Simulation summary

1. InAl$_3$N$_4$ (space group P3m1), point defect Ti$_\text{In}$, 1-in-4 replacement: r²SCAN total spin magnetic moment of the cell 0.938 Bohr magnetons, maximum site-projected spin moment 0.262 Bohr magnetons
2. SnSSe (space group P6$_3$mc), point defect As$_\text{Se}$, +1.6% biaxial strain in the (0001) plane (indexed on the ordered cell), 1 in 8: PBE+D3(BJ) (remark: doubtful) total spin magnetic moment of the cell 0.087 Bohr magnetons, maximum site-projected spin moment 0.026 Bohr magnetons
3. hexagonal perovskite rubidium nickel chloride, point defect V$_\text{Rb}^{×}$, 30-atom simulation cell: r²SCAN total spin magnetic moment of the cell 11 Bohr magnetons, maximum site-projected spin moment 1.483 Bohr magnetons
4. K$_2$NaGaP$_2$ (space group C2/c), point defect K$_\text{i}^{×}$, 24-atom simulation cell: PBE (remark: doubtful: the moment doesn't fit the electron count, so bands are partly filled on this k-mesh) total spin magnetic moment of the cell 0.733 Bohr magnetons, maximum site-projected spin moment 0.054 Bohr magnetons
5. SnSi$_3$ (space group R3m), point defect Mg$_\text{Si}$ (site 2 of 6), 1-in-24 replacement: PBEsol (remark: doubtful) total spin magnetic moment of the cell 0.211 Bohr magnetons, maximum site-projected spin moment 0.018 Bohr magnetons
6. TaNbO$_5$ (space group Pm), point defect H$_\text{i}^{×}$, 28-atom simulation cell: PBE total spin magnetic moment of the cell 1 Bohr magnetons
7. thortveitite-type indium disilicate, point defect V$_\text{Si}^{×}$, 33-atom simulation cell: PBE total spin magnetic moment of the cell 4 Bohr magnetons, maximum site-projected spin moment 0.821 Bohr magnetons
8. sodalite-type tetracalcium trialuminate, point defect N$_\text{O}$ (3-fold site), 7.69% N-doped: PBEsol total spin magnetic moment of the cell 1 Bohr magnetons, maximum site-projected spin moment 0.570 Bohr magnetons
9. Hg$_3$S$_2$Te (space group P3m1), point defect Mn$_\text{Hg}$ (next to 3 S and 1 Te), 1-in-12 replacement: rVV10 (remark: doubtful: the moment doesn't fit the electron count, so bands are partly filled on this k-mesh) total spin magnetic moment of the cell 4.788 Bohr magnetons, maximum site-projected spin moment 4.154 Bohr magnetons
10. CuNbO$_3$ (space group R$\bar{3}$c), point defect Mo$_\text{Nb}$, 1-in-8 replacement: LDA (VWN) (remark: doubtful) total spin magnetic moment of the cell 0.287 Bohr magnetons, maximum site-projected spin moment 0.102 Bohr magnetons
11. Cs2PdC2 (space group P-3m1), Ga substituting for C, 1 in 12: PBEsol total spin magnetic moment of the cell 1 Bohr magnetons, maximum site-projected spin moment 0.432 Bohr magnetons
12. HfZrSe$_4$ (space group P$\bar{3}$m1), point defect Cu$_\text{i}^{×}$, 24-atom simulation cell: PBE+D3(BJ) (remark: doubtful) total spin magnetic moment of the cell 0.013 Bohr magnetons, maximum site-projected spin moment 0.002 Bohr magnetons
13. aluminum niobate (space group Cmmm), point defect As$_\text{O}$ (next to 1 Al and 2 Nb), 1-in-16 replacement: LAK total spin magnetic moment of the cell 1 Bohr magnetons, maximum site-projected spin moment 0.414 Bohr magnetons
14. zinc-blende yttrium nitride, point defect V$_\text{Y}^{×}$, 32-atom simulation cell: rSCAN total spin magnetic moment of the cell 3 Bohr magnetons, maximum site-projected spin moment 0.419 Bohr magnetons
15. GaAl$_3$O$_6$ (space group R3), point defect Zn$_\text{Ga}$, 1-in-4 replacement: RPBE (remark: doubtful: a missing or small moment may come from starting with too little spin, or none) total spin magnetic moment of the cell 0.000 Bohr magnetons, maximum site-projected spin moment 0.000 Bohr magnetons
16. Li$_5$Cl$_3$Br$_2$ (space group R$\bar{3}$m), point defect S$_\text{Br}$, 1-in-8 replacement: LDA (remark: doubtful: the moment doesn't fit the electron count, so bands are partly filled on this k-mesh) total spin magnetic moment of the cell 0.778 Bohr magnetons, maximum site-projected spin moment 0.291 Bohr magnetons